{"formula": "HfO2", "sg": "Pca21", "case": "Ta on Hf's site, charge 0, spin 1/2, about C1 symmetry", "xc": "r²SCAN on HSE06 geometries", "remark": "the electron may be partly the host's own", "net unpaired spin on all hafnium atoms combined [electrons]": 0.09, "net unpaired spin on all oxygen atoms combined [electrons]": 0.24, "net unpaired spin on all tantalum atoms combined [electrons]": 0.68}